| crystal | space group | system | functional | result |
|---|---|---|---|---|
| monoclinic HfO2 | P21/c | Ba on Hf's site next to W on Hf's site, charge -1, spin 1/2, about C1 symmetry, nucleus: Hf with 7 O at 2.06 to 2.19 Å, 3.24 Å from the atom with the most spin | HSE06 | spin density integrated over the atom's Voronoi cell 0.004 electrons; integrated s spin density inside the atomic PAW sphere 0.001 electrons; p-orbital spin population in the atom's PAW sphere 0.001 electrons; atomic d spin population ρd (PAW sphere) 0.002 electrons |
| 4H-SiC | P63mc | vanadium on the Si site paired with the H interstitial, 4H polytype, charge -2, spin 1, on the quasi-cubic site of Si, about Cs symmetry, nucleus: Si with 4 C at 1.82 to 1.91 Å, 3.08 Å from the atom with the most spin, mean of 2 alike | r2SCAN on HSE06 geometries | spin density integrated over the atom's Voronoi cell 0.006 electrons |